At the RPBE//r2SCAN+rVV10 level, the reaction O-Sn(NMe2)3* + NH2 → O-Sn(NMe2)2(NMeCH2)* + NH3 (hydrogen abstraction by a radical; following O-H* + Sn(NMe2)4 → O-Sn(NMe2)3* + HNMe2; the grafted Sn is bonded to one O of the surface) on low-cristobalite SiO2(101) with 4.9 single silanol groups per square nanometre (1.63 nm² supercell) (remark: not checked against measurements; a lower path may exist; depends on whether the radical takes a hydrogen bond) shows an E_a (relative to the adsorbed state) of -0.02 eV, an apparent activation energy (TS relative to the separated reactants) of -0.11 eV, a reverse activation energy from the adsorbed products of 0.71 eV and a ΔE‡_overall, largest rise from any state to a subsequent one, desorption step included of 0.00 eV.

At the rev-vdW-DF2//r2SCAN+rVV10 level, the etch step (*Si)SiCl3 → *SiCl + SiCl2(g) (SiCl2 leaving; once the site has reacted with 2 HCl) on Si0.5Ge0.5(100) (2×1) reconstruction with one Cl on each atom of the dimers (1.22 nm² supercell) (remark: r2SCAN+rVV10 missed its lab check on barriers; includes the strain of a crowded layer; one random arrangement of the alloy) shows a forward activation energy of 1.35 eV and a reverse activation energy from the adsorbed products of 0.54 eV.

According to rev-vdW-DF2//r2SCAN+rVV10, the reaction PH2* → PH* + H* (decomposition of an adsorbed fragment; the group's H moves to a surface Si atom that is two bonds from its site, and its P atom bonds to a surface Si atom that is two bonds from its site) at the two atoms of one dimer (Si-PH2 and Si-H) on otherwise clean Si(001)-2×1 with an in-plane strain of −3.0% (2.22 nm² supercell) (remark: r2SCAN+rVV10 missed its lab check on barriers; a bare dimer is flat rather than buckled in some state) has an activation energy barrier (E_a) of 0.98 eV and a reverse activation energy of 1.10 eV.